Simulation summary

We ran DFT-PBEsol on Sr substituting for Ba (site 3 of 3) in 6H-Ba4Ta2O9 (No. 176) (1 in 8) and found that its lattice parameter a is 6.064 angstrom, its c lattice constant is 15.92 angstrom, its mean dopant-site bond length (CN = 6) is 2.419 angstrom and its relative variation of the volume per atom is -3.509 %.
We ran DFT-PBE on NaLiSe (No. 216) and found that its theoretical band gap is 2.5 eV.
When a neutral Se-site vacancy (site 4 of 7) in ordered W0.5Mo0.5S0.25Se1.75 (No. 6) (24-atom cell) is calculated with r2SCAN+D3(BJ), the mean outward relaxation of the nearest neighbours around the defect is -0.066 angstrom and the largest atomic shift in the host crystal is 0.081 angstrom.
When neutral Li on the Al site in LiYAlSi2 (No. 44) (35-atom cell) is calculated with DFT-PBE, the average DOS within approximately ±0.4 eV of the Fermi level is 0.445 states/eV per atom.
When Mn substituting for Ni in Co3NiAl4 (No. 229) (1 in 4) is calculated with optB88-vdW, the average DOS within approximately ±0.4 eV of the Fermi level is 0.568 states/eV per atom, the degree of spin polarisation around E_F is 8.32 %, the net spin magnetic moment per cell is 1.455 μB and the max. atomic spin moment m_s is 0.172 μB.
We ran PET-OMat-S (machine-learned potential) on a neutral Ta vacancy in TaMoS4 (P-6m2) (24-atom cell, from the pure elements) (remark: doubtful: it includes the strain energy of another functional's geometry) and found that its E_form is 5.5 eV.
When YAl3N4 (No. 12) is calculated with DFT (LDA), the cell volume per atom is 10 A^3/atom.
When neutral Te on the Bi site (site 2 of 2) in PbBi4Te7 (No. 164) (36-atom cell, from the pure elements) is calculated with MACE-MPA-0 (machine-learned potential) (remark: doubtful: it includes the strain energy of another functional's geometry), the E_form is 1.0 eV.